First-principles data

When VFeB2(010) surface in Amm2 (6.0 Å film) is calculated with PBE, the surface energy is 3.6 J m⁻².

We ran PBEsol on Mg2CuZnO4 in Pmmm and found that its electronic DOS in a window of about ±0.4 eV centered on the Fermi energy is 0.323 states/eV per atom.

When TaNbN in P4/nmm is calculated with PBEsol (remark: doubtful: it includes the strain energy of another functional's geometry), the heat of formation is -0.8 eV/atom.

We ran PBE on the (10-10) surface plane of zinc oxide (ZnO) (5.7 Å film) and found that its surface energy is 0.8 J m⁻².